Calculated properties

Q: What does r2SCAN with semicore states give for an O atom (bonded to 1 In and 2 Ga at 1.81 to 2.20 Å) in low-density a-InGaZnO$_{4}$ model with ρ = 5.24 g·cm⁻³ (pristine structure from quench run 4) (remark: such values missed their lab check; a learned potential made the glass)?
A: The ¹⁷O QCC (C_Q) is 5.29 MHz.

Task: estimate the HSE06 on r2SCAN geometries result for an O atom (bonded to 1 Ga and 3 Zn; 3.35 Å from the defect) at an O vacancy (charge 0; the missing O was bonded to 1 In and 3 Zn; nearest metals Zn at 1.5 Å, Zn at 1.6 Å, In at 2.0 Å, Zn at 3.1 Å and Ga at 3.6 Å) in amorphous In-Ga-Zn oxide (In:Ga:Zn = 2:1:2) (remark: such values missed their lab check; a learned potential made the glass).
Answer: ¹⁷O QCC (C_Q) -3.43 MHz